Simulation summary

Calculations on Ag4PtCu3 (space group C2/m) with DFT-r2SCAN yield a calculated energy band gap of 0.00 eV.

Calculations on the YAu3 (001) surface (space group Pmmn) (10.2 Å film) with MVS yield a calculated energy band gap of 0.00 eV.

With revTPSS, we obtain for the (010) surface of Al2GaPAs2 (space group Imm2) (11.9 Å film) a calculated energy band gap of 1.12 eV.

Calculations on a (100) film of Mg2ScSn3 (about 9 Å thick ({110} on the underlying tetragonal axes)) with DFT-HSE06 yield a calculated energy band gap of 0.00 eV.

With PBEsol+D3(BJ), we obtain for Mg2Zn2CdO5 (space group Imm2) a calculated energy band gap of 1.12 eV.

Calculations on Mg2SnGe3O6 (space group Cm) with r2SCANh yield a calculated energy band gap of 2.66 eV.

With DFT-r2SCAN, we obtain for the InGaAl3Sb5 (11-20) surface (space group R3m) (6.6 Å film) a calculated energy band gap of 0.33 eV.

With N12-SX, we obtain for BaAgSbSe3 (space group P21/m) a calculated energy band gap of 1.43 eV.